We ran PBE on N3 Ta1 Ti1 Zr1 (P3m1) and found that its density of states within about 0.2 eV of the Fermi level is 0.422 states/eV per atom.
When Al2 Au1 (I4/mcm) (+0.75% (110) biaxial strain) is calculated with PBE, the density of states within about 0.2 eV of the Fermi level is 0.356 states/eV per atom.
We ran rev-vdW-DF2 on C4 Pb1 Si4 Sn1 (R3m) (remark: doubtful) and found that its density of states within about 0.2 eV of the Fermi level is 0.152 states/eV per atom.
We ran PBE on Al1 Cu1 N2 Rb1 (P-4m2) (+1% (001) biaxial strain, out-of-plane dimension fixed) and found that its density of states within about 0.2 eV of the Fermi level is 0.537 states/eV per atom, its spin polarisation near the Fermi level is 24.47 %, its largest spin moment on one atom is 0.242 μB and its energy relative to the unstrained cell is 1.109 meV/atom.
When N2 V1 W1 (Imm2) (uniaxial strain ∥ [001]: +2.4%, transverse dimensions constant) is calculated with PBEsol, the density of states within about 0.2 eV of the Fermi level is 0.542 states/eV per atom and the mean Fermi velocity is 3.708 10⁵ m/s.
When Cu1 W2 (Fm-3m) is calculated with PBE, the density of states within about 0.2 eV of the Fermi level is 0.877 states/eV per atom and the mean Fermi velocity is 4.452 10⁵ m/s.
We ran LDA on As1 In2 P1 (P-4m2) and found that its density of states within about 0.2 eV of the Fermi level is 0.396 states/eV per atom and its mean Fermi velocity is 9.615 10⁵ m/s.
Experimentally, Ag (fcc, Fm-3m) at ambient pressure has a melting point of 1235 K. When elemental silver (6 GPa) is calculated with PBEsol, the density of states within about 0.2 eV of the Fermi level is 0.255 states/eV per atom, the mean Fermi velocity is 14.43 10⁵ m/s and the melting point is 1545 K.
We ran PBEsol on Nb1 Si2 Ti1 (Immm) and found that its density of states within about 0.2 eV of the Fermi level is 0.489 states/eV per atom, its mean Fermi velocity is 5.252 10⁵ m/s, its shear modulus (Hill average) is 69.84 GPa, its Young's modulus (Hill average) is 182.7 GPa, its Poisson's ratio (Hill average) is 0.308 and its longitudinal speed of sound in a polycrystal is 6.766 km/s.
When fluorite-type Al<sub>2</sub>Cu (+0.5% (111) biaxial strain) is calculated with PBEsol, the density of states within about 0.2 eV of the Fermi level is 0.281 states/eV per atom, the mean Fermi velocity is 11.36 10⁵ m/s, the energy relative to the unstrained cell is 0.413 meV/atom and the mean in-plane stress, positive in tension is 1.082 GPa.
We ran PBE on B2 Nb1 Ta1 (Amm2) (+1.5% [001]/[100] shear strain) and found that its density of states within about 0.2 eV of the Fermi level is 0.220 states/eV per atom and its mean Fermi velocity is 6.083 10⁵ m/s.
When BaCaRuO4 (I4mm) (-3% biaxial strain in the (001) plane, other dimensions held) is calculated with AM05, the density of states within about 0.2 eV of the Fermi level is 0.422 states/eV per atom.
When Sn2GeSi (C2/m) is calculated with r2SCAN (remark: doubtful), the density of states within about 0.2 eV of the Fermi level is 0.035 states/eV per atom.
When VNbN2 (Pmm2) is calculated with r2SCAN, the density of states within about 0.2 eV of the Fermi level is 0.107 states/eV per atom.
When Mo2 P1 Se2 (R-3m) is calculated with PBE+D3(BJ), the density of states within about 0.2 eV of the Fermi level is 0.816 states/eV per atom.
When actinium dihydride (Fm-3m) (-0.75% uniaxial strain parallel to [111]) is calculated with PBEsol, the density of states within about 0.2 eV of the Fermi level is 0.299 states/eV per atom, the mean Fermi velocity is 5.707 10⁵ m/s, the energy relative to the unstrained cell is 0.352 meV/atom and the uniaxial stress, positive in tension is -0.808 GPa.
We ran PBE+D3(BJ) on S1 Se3 Sn2 (P3m1) and found that its density of states within about 0.2 eV of the Fermi level is 0.404 states/eV per atom.
When tantalum diselenide (P6<sub>3</sub>/mmc) is calculated with r²SCAN+rVV10, the density of states within about 0.2 eV of the Fermi level is 0.766 states/eV per atom, the shear modulus (Hill average) is 26.35 GPa, the Young's modulus (Hill average) is 66.79 GPa, the elastic constant C11 is 168.6 GPa, the elastic constant C12 is 56.28 GPa and the elastic constant C13 is 7.03 GPa.
When Zr4CoCu (I422) is calculated with PBE, the density of states within about 0.2 eV of the Fermi level is 1.171 states/eV per atom.
We ran PBE+D3(BJ) on Ag1 Ga1 S1 Se1 (Pm) (-2.25% (010) biaxial strain, out-of-plane dimension fixed) (remark: doubtful) and found that its density of states within about 0.2 eV of the Fermi level is 0.334 states/eV per atom and its energy relative to the unstrained cell is 11.05 meV/atom.
When GeTaCSn (Pmm2) is calculated with PBEsol, the density of states within about 0.2 eV of the Fermi level is 0.496 states/eV per atom and the mean Fermi velocity is 4.725 10⁵ m/s.
When C4 Ti3 W1 (R-3m) (+2% (0001) biaxial strain, out-of-plane dimension fixed) is calculated with PBEsol, the density of states within about 0.2 eV of the Fermi level is 0.288 states/eV per atom, the energy relative to the unstrained cell is 16.99 meV/atom and the mean in-plane stress, positive in tension is 13.18 GPa.
We ran PBEsol on Co2 Ni3 Pt3 (Pmmm) and found that its density of states within about 0.2 eV of the Fermi level is 1.357 states/eV per atom, its spin polarisation near the Fermi level is -67.59 % and its largest spin moment on one atom is 1.919 μB.
As measured, Pd (Fm-3m) has a shear modulus of 43.6 GPa (fcc), a Young's modulus of 117 GPa (99.5% purity), a C11 of 227 GPa (single crystal) and a C12 of 176.1 GPa (fcc). We ran LDA on palladium and found that its density of states within about 0.2 eV of the Fermi level is 2.041 states/eV per atom, its mean Fermi velocity is 3.032 10⁵ m/s, its shear modulus (Hill average) is 57.00 GPa, its Young's modulus (Hill average) is 158.2 GPa, its elastic constant C11 is 275.8 GPa and its elastic constant C12 is 214.1 GPa.